Task: estimate the optB88-vdW result for a neutral missing tantalum atom (V_Ta) in HfTaSe4 in P-3m1 (24-atom cell).
Answer: density of states within about 0.4 eV of the Fermi level 0.343 states/eV per atom

Q: What does PBEsol give for the (11-20) surface of SrPtZnGa in R3m (6.5 Å film)?
A: The surface energy is 0.95 J/m².

Task: estimate the PBE0@PBE result for a substitutional indium impurity at the lead site (In_Pb) in CaPbF4 in R-3m (under -1% of biaxial strain in the (0001) plane ({111} on the underlying cubic axes), 1 in 4).
Answer: computed widest gap near the Fermi level 3.022 eV, computed gap between filled and empty levels 1.969 eV, net spin moment of the cell 0.998 μB and largest spin moment on one atom 0.336 μB

Q: What does HSE06@PBE give for the (110) surface of LiF (4.3 Å film)?
A: The ionization potential is 8.66 eV.
Experiment gives LiF (Fm-3m) an ionisation energy of 12 eV (photoemission threshold, Eg + Ea).

Task: estimate the SevenNet-0 (machine-learned potential) result for Ca substituting for Na in Cs2NaInF6 in Fm-3m (1 in 4).
Answer: substitution energy -2.94 eV

Q: What does HSE06 give for the (11-20) surface of wurtzite HgTe (11.5 Å film)?
A: The ionization potential is 5.38 eV.
When HgTe (F-43m) is measured, the ionisation energy is 5.5 eV (photoelectric threshold).

Q: What does PBE give for HfTiN2 in Pmmn?
A: The bulk modulus is 257 GPa.

Q: What does LDA give for the (111) surface of RuAg2 in Fm-3m (14.4 Å film)?
A: The density of states at the Fermi level is 0.753 states/eV per atom, the spin polarisation near the Fermi level is -39.57 % and the largest spin moment on one atom is 1.568 μB.

Q: What does PBE+D3(BJ) give for ordered Sn0.5Ge0.5Sb2Te4 in Cm?
A: The formation energy is -0.14 eV per atom.

Q: What does PBE give for Ge5S2Te3 in Cm (remark: doubtful: it includes the strain energy of another functional's geometry)?
A: The formation energy is -0.13 eV per atom.

Q: What does PBE+D3(BJ) give for a substitutional cadmium impurity at the gallium site (Cd_Ga) in GaTe in P-3m1 (1 in 18)?
A: The density of states within about 0.4 eV of the Fermi level is 0.305 states/eV per atom.

Task: estimate the SevenNet-0 (machine-learned potential) result for ordered Sn0.25Ge0.5Si0.25O2 in P2.
Answer: bulk modulus 209 GPa